crystal, symmetry, system, method, remark, result
AlB2-type TaB2, "P6/mmm, hexagonal", -, DFT-PBEsol, not checked against measurements, "specific Sharvin conductance, (0001) plane 1.32 ×10¹⁵ S/m²; specific Sharvin conductance, (10-10) plane 1.29 ×10¹⁵ S/m²; specific Sharvin conductance, (11-20) plane 1.31 ×10¹⁵ S/m²; specific Sharvin conductance, (10-11) plane 1.30 ×10¹⁵ S/m²; mean ballistic G/A, averaged over all planes 1.31 ×10¹⁵ S/m²"
intermetallic BaCd2, "Imma, orthorhombic", "crystal structure from r²SCAN, cell edges a, b, c in order of increasing length", hybrid DFT (HSE06), -, "specific Sharvin conductance, (001) plane 0.238 ×10¹⁵ S/m²; specific Sharvin conductance, (100) plane 0.279 ×10¹⁵ S/m²; specific Sharvin conductance, (010) plane 0.245 ×10¹⁵ S/m²; specific Sharvin conductance, (110) plane 0.278 ×10¹⁵ S/m²; specific Sharvin conductance, (101) plane 0.266 ×10¹⁵ S/m²; specific Sharvin conductance, (011) plane 0.252 ×10¹⁵ S/m²"
C49-TiSi2, -, "r2SCAN-relaxed structure, a < c < b", LAK, -, "specific Sharvin conductance, (111) plane 0.379 ×10¹⁵ S/m²"
intermetallic ZrSn2, "Fddd, orthorhombic", "crystal structure from r²SCAN, cell edges a, b, c in order of increasing length", LAK, -, "specific Sharvin conductance, (111) plane 0.422 ×10¹⁵ S/m²"
V2GeC, "P63/mmc, hexagonal", geometry optimized at the r²SCAN level, r²SCAN + spin-orbit coupling, -, "specific Sharvin conductance, (0001) plane 0.683 ×10¹⁵ S/m²; specific Sharvin conductance, (10-10) plane 0.655 ×10¹⁵ S/m²; specific Sharvin conductance, (11-20) plane 0.650 ×10¹⁵ S/m²; specific Sharvin conductance, (10-11) plane 0.654 ×10¹⁵ S/m²"
Re2P (rhenium phosphide), "Pnma, orthorhombic", "DFT-r2SCAN optimised structure, b_0 < a_0 < c_0", DFT-PBEsol, -, "specific Sharvin conductance, (111) plane 0.566 ×10¹⁵ S/m²"
Zr3AlN, Cmcm, "r2SCAN structure, axes a < c < b", LAK, -, "specific Sharvin conductance, (001) plane 0.389 ×10¹⁵ S/m²; specific Sharvin conductance, (100) plane 0.714 ×10¹⁵ S/m²; specific Sharvin conductance, (010) plane 0.216 ×10¹⁵ S/m²; specific Sharvin conductance, (110) plane 0.688 ×10¹⁵ S/m²; specific Sharvin conductance, (101) plane 0.680 ×10¹⁵ S/m²; specific Sharvin conductance, (011) plane 0.345 ×10¹⁵ S/m²"
TiNiAs (titanium nickel arsenide), "Pnma, orthorhombic", "DFT-r2SCAN optimised structure, b_0 < a_0 < c_0", LAK, -, "specific Sharvin conductance, (001) plane 0.331 ×10¹⁵ S/m²; specific Sharvin conductance, (100) plane 0.424 ×10¹⁵ S/m²; specific Sharvin conductance, (010) plane 0.302 ×10¹⁵ S/m²; specific Sharvin conductance, (110) plane 0.330 ×10¹⁵ S/m²; specific Sharvin conductance, (101) plane 0.397 ×10¹⁵ S/m²; specific Sharvin conductance, (011) plane 0.303 ×10¹⁵ S/m²"
Sc4Ir7Ge6, Im-3m, r2SCAN structure, hybrid DFT (HSE06), -, "specific Sharvin conductance, (001) plane 0.274 ×10¹⁵ S/m²; specific Sharvin conductance, (110) plane 0.292 ×10¹⁵ S/m²; specific Sharvin conductance, (111) plane 0.296 ×10¹⁵ S/m²"
YAg, Pm-3m, r2SCAN structure, r²SCAN + spin-orbit coupling, -, "specific Sharvin conductance, (001) plane 0.539 ×10¹⁵ S/m²; specific Sharvin conductance, (110) plane 0.594 ×10¹⁵ S/m²; specific Sharvin conductance, (111) plane 0.612 ×10¹⁵ S/m²"
B2 ScCu, -, -, DFT (r2SCAN), not checked against measurements, "specific Sharvin conductance, (001) plane 0.728 ×10¹⁵ S/m²; specific Sharvin conductance, (110) plane 0.809 ×10¹⁵ S/m²; specific Sharvin conductance, (111) plane 0.836 ×10¹⁵ S/m²; mean ballistic G/A, averaged over all planes 0.805 ×10¹⁵ S/m²"
Hf3Si2, P4/mbm, r2SCAN structure, hybrid DFT (HSE06), -, "specific Sharvin conductance, (001) plane 0.561 ×10¹⁵ S/m²; specific Sharvin conductance, (100) plane 0.422 ×10¹⁵ S/m²; specific Sharvin conductance, (110) plane 0.405 ×10¹⁵ S/m²; specific Sharvin conductance, (101) plane 0.527 ×10¹⁵ S/m²; specific Sharvin conductance, (111) plane 0.513 ×10¹⁵ S/m²"
D011 Al3Ni, -, "after r2SCAN structural relaxation, unit cell with c < a < b", DFT (r2SCAN), -, "specific Sharvin conductance, (111) plane 0.487 ×10¹⁵ S/m²"
hexagonal close-packed Re, -, geometry optimized at the r²SCAN level, LAK, the lattice has imaginary phonons at 295 K in one or more functionals, "specific Sharvin conductance, (0001) plane 1.46 ×10¹⁵ S/m²; specific Sharvin conductance, (10-10) plane 1.02 ×10¹⁵ S/m²; specific Sharvin conductance, (11-20) plane 1.02 ×10¹⁵ S/m²; specific Sharvin conductance, (10-11) plane 1.13 ×10¹⁵ S/m²"
CaTl3, Pm-3m, r2SCAN structure, DFT-PBEsol, -, "specific Sharvin conductance, (001) plane 0.739 ×10¹⁵ S/m²; specific Sharvin conductance, (110) plane 0.776 ×10¹⁵ S/m²; specific Sharvin conductance, (111) plane 0.771 ×10¹⁵ S/m²"
purple plague (AuAl2), -, -, DFT-PBEsol, not checked against measurements, "specific Sharvin conductance, (001) plane 0.744 ×10¹⁵ S/m²; specific Sharvin conductance, (110) plane 0.721 ×10¹⁵ S/m²; specific Sharvin conductance, (111) plane 0.764 ×10¹⁵ S/m²; mean ballistic G/A, averaged over all planes 0.744 ×10¹⁵ S/m²"
intermetallic La3Sn7, "Cmmm, orthorhombic", "r2SCAN-relaxed structure, a < c < b", DFT (r2SCAN), -, "specific Sharvin conductance, (111) plane 0.323 ×10¹⁵ S/m²"
Ga, Cmcm, "r2SCAN structure, axes a < c < b", LAK, the lattice has imaginary phonons at 295 K in one or more functionals, "specific Sharvin conductance, (001) plane 1.21 ×10¹⁵ S/m²; specific Sharvin conductance, (100) plane 0.862 ×10¹⁵ S/m²; specific Sharvin conductance, (010) plane 0.944 ×10¹⁵ S/m²; specific Sharvin conductance, (110) plane 0.879 ×10¹⁵ S/m²; specific Sharvin conductance, (101) plane 1.07 ×10¹⁵ S/m²; specific Sharvin conductance, (011) plane 1.14 ×10¹⁵ S/m²"
Lu5Si3 (lutetium silicide), "P63/mcm, hexagonal", geometry optimized at the r²SCAN level, DFT (r2SCAN), -, "specific Sharvin conductance, (0001) plane 0.228 ×10¹⁵ S/m²; specific Sharvin conductance, (10-10) plane 0.196 ×10¹⁵ S/m²; specific Sharvin conductance, (11-20) plane 0.197 ×10¹⁵ S/m²; specific Sharvin conductance, (10-11) plane 0.222 ×10¹⁵ S/m²"
L12 Pd3Sn, "Pm-3m, cubic", geometry optimized at the r²SCAN level, hybrid DFT (HSE06), -, "specific Sharvin conductance, (001) plane 0.208 ×10¹⁵ S/m²; specific Sharvin conductance, (110) plane 0.207 ×10¹⁵ S/m²; specific Sharvin conductance, (111) plane 0.196 ×10¹⁵ S/m²"
YRhSi (yttrium rhodium silicide), "Pnma, orthorhombic", "DFT-r2SCAN optimised structure, b_0 < a_0 < c_0", DFT (r2SCAN), -, "specific Sharvin conductance, (001) plane 0.270 ×10¹⁵ S/m²; specific Sharvin conductance, (100) plane 0.283 ×10¹⁵ S/m²; specific Sharvin conductance, (010) plane 0.407 ×10¹⁵ S/m²; specific Sharvin conductance, (110) plane 0.385 ×10¹⁵ S/m²; specific Sharvin conductance, (101) plane 0.294 ×10¹⁵ S/m²; specific Sharvin conductance, (011) plane 0.400 ×10¹⁵ S/m²"
β-CuSe, -, "crystal structure from r²SCAN, cell edges a, b, c in order of increasing length", DFT-PBEsol, -, "specific Sharvin conductance, (111) plane 0.378 ×10¹⁵ S/m²"
FeSi-type ReSi, -, geometry optimized at the r²SCAN level, DFT (r2SCAN), -, "specific Sharvin conductance, (001) plane 0.581 ×10¹⁵ S/m²; specific Sharvin conductance, (110) plane 0.556 ×10¹⁵ S/m²; specific Sharvin conductance, (111) plane 0.572 ×10¹⁵ S/m²"
CuAu-type LiBi, -, geometry optimized at the r²SCAN level, hybrid DFT (HSE06), -, "specific Sharvin conductance, (001) plane 0.423 ×10¹⁵ S/m²; specific Sharvin conductance, (100) plane 0.756 ×10¹⁵ S/m²; specific Sharvin conductance, (110) plane 0.853 ×10¹⁵ S/m²; specific Sharvin conductance, (101) plane 0.698 ×10¹⁵ S/m²; specific Sharvin conductance, (111) plane 0.820 ×10¹⁵ S/m²"